DFT results

r2SCAN run on MoGe2C3 (space group P3m1) finished: electronic DOS in a window of about ±0.2 eV centered on the Fermi energy = 0.198 states/eV per atom
PBEsol run on Sr2HfPtO6 (space group C2/m) finished: formation energy per atom = -2.5 eV/atom
PBEsol run on Cd4As3P5 (space group P2, #3) finished: bulk elastic modulus = 50 GPa
HSE06 run on KBrCl2 (space group R-3m, #166) finished: conduction-band effective mass = 1.00 m_0
r2SCAN+SOC run on tantalum diphosphide (space group C2/m, #12) finished: calculated energy band gap = 0.0 eV
r2SCAN run on TaInSeCl4 (space group C2) finished: formation energy per atom = -1.3 eV/atom
SevenNet-l3i5 (machine-learned potential) run on Ag2HgPbTe4 (space group I-42m, #121) (remark: without LO-TO splitting) finished: top zone-centre optical mode = 130 cm⁻¹
PET-MAD-S 1.6+D3(BJ) (machine-learned potential) run on HgAlSI (space group P3m1) finished: elastic stiffness coefficient c44 = 4.54 GPa, ν_H = 0.287, longitudinal acoustic velocity (polycrystalline average) = 2.668 km/s, transverse acoustic velocity v_T in polycrystalline form = 1.459 km/s, Debye temperature (elastic) = 157.5 K
PBEsol run on CsMg4P3 (space group P4/mmm, #123) finished: static k value = 13
HSE06 run on Pd4AuIn (space group C2/m), at 9 GPa finished: calculated energy band gap = 0.0 eV
HSE06 run on Si3GeSn2 (space group P3m1) finished: lattice parameter a = 4.139 Å, c-axis lattice parameter = 10.16 Å, mass density = 4.346 g/cm^3, avg. NN distance r_NN = 2.477 Å, shortest center-to-vertex distance in the Ge coordination polyhedron = 2.501 Å, longest center-to-vertex distance in the Ge coordination polyhedron = 2.655 Å
MS-B86bl run on CsTaN2 (space group I-42d, #122) finished: formation energy per atom = -0.8 eV/atom
PET-OMAD-S (machine-learned potential) run on RbAuS (space group Cmcm, #63) finished: bulk elastic modulus = 15 GPa
HSE06 run on CdPb3S2Se2 (space group Pmm2, #25) finished: calculated minimum vertical band gap = 0.668 eV
PBEsol0 run on Ca2FeO3 (space group P-3m1, #164) finished: calculated energy band gap = 3.7 eV
optB86b-vdW run on TaIrAuNi (space group I-4m2) finished: calculated energy band gap = 0.0 eV
PBEsol run on Mn4GaAl (space group Cmmm, #65), -1.2% biaxial strain in the (001) plane finished: mean atomic volume = 11 Å³/atom
PBEsol run on Sr3Sb2O8 (space group R-3m, #166) (remark: doubtful) finished: harmonic mean of the directional hole effective masses = 2.351 m_0
PET-OMAD-S (machine-learned potential) run on Mg2Y3Sc (space group P4/mmm), +3% uniaxial strain along [100] (remark: without LO-TO splitting) finished: top zone-centre optical mode = 216 cm⁻¹
PBEsol run on Ir2InCd (space group P4/mmm, #123) finished: electronic DOS in a window of about ±0.2 eV centered on the Fermi energy = 0.286 states/eV per atom, mean Fermi speed = 8.000 10⁵ m/s, arithmetic mean of the Voigt and Reuss shear moduli = 72.77 GPa, E_VRH = 194.2 GPa, elastic stiffness coefficient c11 = 249.4 GPa, elastic stiffness coefficient c12 = 171.8 GPa
r2SCAN run on 4H-SiC (space group P63mc), -0.5% biaxial strain in the (11-20) plane finished: lattice strain Δd/d_0 of the (11-20) planes = 0.153 %
PBEsol run on Fr2TiCl6 (space group Fm-3m, #225) finished: static k value = 7
HSE06 run on Mg5CdZn4Sn2 (space group I4/mmm, #139) finished: electronic DOS in a window of about ±0.4 eV centered on the Fermi energy = 0.306 states/eV per atom
PET-OMat-S (machine-learned potential) run on Ga2AlInAs3Sb (space group Cm, #8), +1% biaxial strain in the (100) plane finished: lowest Γ-point phonon frequency excluding acoustic modes (imaginary reported as negative) = 62.37 cm⁻¹